DFT results

Compound, Space group, Theory, Remark, Highest zone-center phonon frequency [cm⁻¹]
GaHg2AuTe4, I-42m, WC, without LO-TO splitting, 200